We ran HSE06-D3(BJ)//r²SCAN+rVV10 on the reaction O-H* + Ti(NMe2)4 → O-Ti(NMe2)3* + HNMe2 (Ti(NMe2)4 = tetrakis(dimethylamido)titanium) at a full inhibitor layer of aniline (bound by aniline + OH* → C6H6N* + H2O; 2.7 per nm²) on amorphous TiO₂ film surface with an areal OH density of 4.1/nm² (in-plane cell area 1.46 nm²) (remark: not checked against measurements; a surface atom is drawn up, over an unknown barrier; one patch of a glass that a learned potential made) and found that its reaction energy before product desorption, relative to the separated reactants is -1.59 eV and its ΔEr for non-interacting reactants going to non-interacting products is -0.36 eV.

We ran rev-vdW-DF2 on r²SCAN+rVV10 geometries on the reaction Si-H + H2S → Si-SH + H2 of one molecule with one Si-H bond in hydrogenated amorphous silicon carbonitride (SiCN:H) with 39% H (modelled as Si36N22C28H54) (lowest found in a search over such bonds) (remark: the same calculation in r2SCAN+rVV10 missed its lab check on reaction energies; the glass is a bond-switching model) and found that its net reaction energy (zero at infinitely separated molecule and glass, byproduct evolved as free gas, exothermic negative) is -0.83 eV.

When the splitting of Ru(CO)₃* into Ru(CO)₂* and CO* on the RuAl(100) surface with aluminum as the outermost layer is calculated with rev-vdW-DF2 (remark: this method puts whole depositions too far uphill), the surface reaction energy ΔE, each adsorbate in its own cell is 0.96 eV.

We ran optB88-vdW//rev-vdW-DF2 on Ir(CH₂CCH₂)(CO)₃* decomposition to Ir(CO)₃* + CH₂CCH₂* on an Si-terminated IrSi(011) slab with axes labelled so that b < a < c (remark: this method puts whole depositions too far uphill) and found that its surface reaction energy ΔE, each adsorbate in its own cell is -0.03 eV.

When the reaction MoO(C2H4)Cl2* → MoOCl2* + C2H4* on Mo(110) is calculated with r²SCAN+rVV10//rev-vdW-DF2 (remark: this method puts whole depositions too far uphill), the surface reaction energy ΔE, each adsorbate in its own cell is -0.07 eV.

We ran optB88-vdW//rev-vdW-DF2 on the reaction CHCHCC* → C2H2* + C2* on Al/Rh-terminated RhAl(110) (remark: not checked against measurements) and found that its surface reaction energy ΔE, each adsorbate in its own cell is -0.01 eV.

When the reaction Ru(acac)2(CO)2 → Ru(acac)(CO)2* + acac* (Ru(acac)2(CO)2 = bis(acetylacetonato)dicarbonylruthenium) on amorphous Ta₂O₅ film surface with an areal OH density of 4.7/nm² (in-plane cell area 1.27 nm²) is calculated with optB88-vdW//r²SCAN+rVV10 (remark: not checked against measurements; one patch of a glass that a learned potential made; the slab has a lower form), the reaction energy from the separated reactants to the adsorbed products, with the surface annealed is -0.55 eV.

We ran HSE06-D3(BJ)//r²SCAN+rVV10 on the reaction O-H* + Mo(NtBu)2(NMe2)2 → O-Mo(NtBu)2(NMe2)* + HNMe2 (Mo(NtBu)2(NMe2)2 = bis(tert-butylimido)bis(dimethylamido)molybdenum) at a full inhibitor layer of ethanol (bound by EtOH + OH* → C2H5O* + H2O; 5.4 per nm²), less one molecule per cell, on amorphous Al₂O₃ film surface with an areal OH density of 7.2/nm² (in-plane cell area 1.11 nm²) (remark: not checked against measurements; one patch of a glass that a learned potential made; the slab has a lower form) and found that its reaction energy before product desorption, relative to the separated reactants is 0.64 eV and its ΔEr for non-interacting reactants going to non-interacting products is 0.95 eV.

We ran rev-vdW-DF2//r²SCAN+rVV10 on the reaction HfCp(NMe2)3 → Hf(C5H5)(NMe2)2* + NMe2* (HfCp(NMe2)3 = (cyclopentadienyl)tris(dimethylamido)hafnium) at a full inhibitor layer of diethyl sulfide (bound by Et2S → C4H9S* + ½ H2; 2.7 per nm²), less one molecule per cell, on clean (111) facet of Cu (in-plane cell area 1.48 nm²) (remark: not checked against measurements; the inhibitors move aside, over an unknown barrier) and found that its reaction energy before product desorption, relative to the separated reactants is 0.57 eV.

We ran r²SCAN+rVV10//rev-vdW-DF2 on Ti(C₂H₅)F₃(a) + H(a) → TiF₃(a) + C₂H₆(a) on Al₃Ti(110) (Al-terminated) (remark: this method puts whole depositions too far uphill; may include the slab's own magnetism) and found that its surface reaction energy ΔE, each adsorbate in its own cell is 0.03 eV.

When the reaction H* + H* → H2(g) (recombinative desorption) at an atom of a step's edge and a top atom bonded to it (Si-H and C-H) on H-terminated 4H-SiC(0001̄) with bilayer steps (in-plane supercell area 2.62 nm²) is calculated with rev-vdW-DF2//r²SCAN+rVV10 (remark: not checked against measurements), the ΔE to the non-interacting products (reaction energy) is 2.76 eV, the energy of reaction to the adsorbed products (desorption not included) is 2.68 eV and the desorption energy of the gas-phase product is 0.08 eV.

We ran RPBE//rev-vdW-DF2 on the dissociation of adsorbed N₂O into adsorbed NO and N on Ru(0001) (remark: not checked against measurements) and found that its surface reaction energy ΔE, each adsorbate in its own cell is -2.19 eV.

We ran optB88-vdW//rev-vdW-DF2 on COH(ads) → OH(ads) + C(ads) on Si-terminated CoSi₂(111) (remark: not checked against measurements; the surface itself rearranges) and found that its surface reaction energy ΔE, each adsorbate in its own cell is -0.18 eV.

When the reaction Al(CH3)Cl* → Al(CH3)* + Cl* on Al/Co-terminated CoAl(110) is calculated with r²SCAN+rVV10//rev-vdW-DF2 (remark: this method puts whole depositions too far uphill; the slab's lower magnetic state isn't used), the surface reaction energy ΔE, each adsorbate in its own cell is -0.36 eV.

We ran rev-vdW-DF2 on the reaction Ta(cyclo[CCHCHCHCH])(Cp)* → Ta(Cp)* + cyclo[CCHCHCHCH]* on Si-terminated TaSi2(10-12) (remark: this method puts whole depositions too far uphill) and found that its surface reaction energy ΔE, each adsorbate in its own cell is -0.44 eV.

We ran r²SCAN+rVV10//rev-vdW-DF2 on the decomposition of adsorbed SiH₂OC(CH₃)(CHC(CH₃)(O)) to adsorbed acetylacetonate and adsorbed SiH₂ on the silicon-terminated (011) surface of PtSi (indexed with b < a < c) (acac: acetylacetonate) (remark: not checked against measurements) and found that its surface reaction energy ΔE, each adsorbate in its own cell is 0.39 eV.